Calculated properties

crystal & symmetry & case & method & remark & result \\
\hline
alpha-cristobalite germanium(IV) oxide & - & -1.5% biaxial strain in the (100) plane, other dimensions held & PBEsol & - & energy relative to the unstrained cell 1.078 meV/atom; mean in-plane stress, positive in tension -0.797 GPa \\
orthorhombic B$_8$CaNb$_2$Zr & Immm, no. 71 & - & r2SCAN+SOC & - & formation energy -0.8 eV/atom \\
monoclinic Al$_2$N$_4$ScY & C2/m, no. 12 & - & MACE-MPA-0 (machine-learned potential) & without LO-TO splitting & highest zone-center phonon frequency 653 cm-1 \\
monoclinic Al$_3$InS$_6$ & Cm, no. 8 & - & MACE-MPA-0 (machine-learned potential) & - & volume 26 Å³/atom \\
hexagonal CuRbSe & P6$_3$/mmc, no. 194 & - & PET-OMat-S (machine-learned potential) & - & bulk modulus 33 GPa \\
SnGe4 & C2/m & - & PBEsol & - & density of states within about 0.4 eV of the Fermi level 0.071 states/eV per atom; highest zone-centre vibration of the computed cell 274.7 cm⁻¹ \\
LaZrCo2Si2 & P-3m1 & -3% biaxial strain in the (0001) plane & HSE06 & - & density of states within about 0.2 eV of the Fermi level 0.621 states/eV per atom; energy relative to the unstrained cell 25.69 meV/atom; mean in-plane stress, positive in tension -7.732 GPa \\
rhombohedral Ge$_2$STe & R3m, no. 160 & at 6 GPa & HSE06 & - & computed band gap 0.4 eV \\
tetragonal BaN$_2$Ti & P4/nmm, no. 129 & - & GAM & - & bulk modulus 93 GPa \\
RhCu & Amm2 & - & PBEsol & - & formation energy 0.1 eV/atom \\
LaTi2Zn & P4/mmm & - & PBEsol & - & computed band gap 0.0 eV \\
Ti2Ni3 & C2/m & - & SOGGA & - & volume 12 Å³/atom \\
rhombohedral NSc$_2$ & R$\bar{3}$m, no. 166 & - & PET-OMat-S (machine-learned potential) & - & volume 16 Å³/atom \\
trigonal MgS$_2$Zn & P3m1, no. 156 & - & HSE06 & - & computed smallest direct gap 3.688 eV \\
Heusler HfPd$_2$Sn & Fm$\bar{3}$m, no. 225 & - & HISS+SOC & - & computed band gap 0.0 eV \\
tetragonal Ca$_4$IrLa$_4$Ru & I4/mmm, no. 139 & - & PET-OMat-S (machine-learned potential) & - & lowest optical phonon at the zone centre (negative if imaginary) -33.53 cm⁻¹ \\